First-principles data

[r²SCAN+rVV10, for the best-conducting or the mean polarisation] BaScSi [P4/nmm], wavelength: 633, thickness: 10 (remark: above a zero of ε1 at 0.56 eV that is too damped to count): energy of the lowest plasmon for the best-conducting or the mean polarisation = 11.74 eV
[r²SCAN, for the best-conducting or the mean polarisation] intermetallic TiW₅Re₄ [R3̄m, No. 166] (remark: above a zero of ε1 at 0.59 eV that is too damped to count): energy of the lowest plasmon for the best-conducting or the mean polarisation = 16.21 eV
[r²SCAN, for the best-conducting or the mean polarisation] intermetallic LuMgAu₂Sn₂ [P4̄m2, No. 115] (remark: above a zero of ε1 at 1.32 eV that is too damped to count): energy of the lowest plasmon for the best-conducting or the mean polarisation = 13.39 eV
[r²SCAN, for the best-conducting or the mean polarisation] intermetallic Mg₂PdAg [Fm3̄m, No. 225]: energy of the lowest plasmon for the best-conducting or the mean polarisation = 7.77 eV
[r²SCAN+rVV10, for the best-conducting or the mean polarisation] Li₁₅Mg₉Pd₁₁AgSn₁₂ [P3m1, No. 156]: energy of the lowest plasmon for the best-conducting or the mean polarisation = 2.16 eV
[r²SCAN, for the best-conducting or the mean polarisation] lithium magnesium copper silicide (Li₃MgCu₂Si₂) [P4̄m2, No. 115]: energy of the lowest plasmon for the best-conducting or the mean polarisation = 1.60 eV
[r²SCAN+rVV10, for the best-conducting or the mean polarisation] Pb₃SbTe₂ [Immm, No. 71] (remark: above a zero of ε1 at 1.60 eV that is too damped to count): energy of the lowest plasmon for the best-conducting or the mean polarisation = 5.57 eV
[r²SCAN+rVV10, for the best-conducting or the mean polarisation] Y₂SeI₂ [P3̄m1, No. 164] (remark: above a zero of ε1 at 0.23 eV that is too damped to count): energy of the lowest plasmon for the best-conducting or the mean polarisation = 15.76 eV
[r²SCAN, for the best-conducting or the mean polarisation] intermetallic CaAg₄Au [F4̄3m, No. 216] (remark: above a zero of ε1 at 3.34 eV that is too damped to count): energy of the lowest plasmon for the best-conducting or the mean polarisation = 9.09 eV
[r²SCAN, for the best-conducting or the mean polarisation] intermetallic LiCu₂Al₄ [R3̄m, No. 166] (remark: above a zero of ε1 at 1.47 eV that is too damped to count): energy of the lowest plasmon for the best-conducting or the mean polarisation = 15.83 eV
[r²SCAN, for the best-conducting or the mean polarisation] lithium magnesium hafnium nitride (Li₄MgHf₁₅N₂₀) [P4/m, No. 83]: energy of the lowest plasmon for the best-conducting or the mean polarisation = 2.00 eV
[r²SCAN, for the best-conducting or the mean polarisation] SrCaVMoO6 [P21], wavelength: 633, thickness: 10: energy of the lowest plasmon for the best-conducting or the mean polarisation = 1.97 eV
[r²SCAN+rVV10, for the best-conducting or the mean polarisation] tantalum hydride (Ta₃H₂) [Cccm, No. 66] (remark: above a zero of ε1 at 1.05 eV that is too damped to count): energy of the lowest plasmon for the best-conducting or the mean polarisation = 22.70 eV
[r²SCAN, for the best-conducting or the mean polarisation] Ta5AlGe2 [I4/mcm], wavelength: 1240, thickness: 10 (remark: above a zero of ε1 at 0.29 eV that is too damped to count): energy of the lowest plasmon for the best-conducting or the mean polarisation = 20.38 eV
[r²SCAN, for the best-conducting or the mean polarisation] intermetallic Ca₅Sm₂Rh [R3̄m, No. 166] (remark: above a zero of ε1 at 4.04 eV that is too damped to count): energy of the lowest plasmon for the best-conducting or the mean polarisation = 9.59 eV
[r²SCAN, for the best-conducting or the mean polarisation] LiPo4Te3 [P4/nmm]: energy of the lowest plasmon for the best-conducting or the mean polarisation = 4.86 eV